wurtzite Al0.67Sc0.33N(0001) capacitor with short-circuited Pt(111) electrodes, 8 cation planes thick, ordered alloy with zigzag chains of the rarer cation, fcc Pt strained to fit the film, single domain, with 1 N added for each outermost cation at its top interface, polarized away from the top interface by r2SCAN+rVV10 (remark: not checked against measurements; an interface reacted; includes any change in the interface's reconstruction) -> uncorrected E_form relative to the stoichiometric interface, with the nitrogen chemical potential set by N2 at 0 K 1.44 eV per N added
wurtzite Al0.67Sc0.33N(0001) capacitor with short-circuited Mo(110) electrodes, 8 cation planes thick, ordered alloy with zigzag chains of the rarer cation, bcc Mo strained to fit the film, abrupt single-domain model, with 2/3 N added for each outermost cation at its top interface, polarized toward the top interface by RPBE on r2SCAN+rVV10 geometries (remark: not checked against measurements; includes any change in the interface's reconstruction) -> uncorrected E_form relative to the stoichiometric interface, with the nitrogen chemical potential set by N2 at 0 K -1.34 eV per N added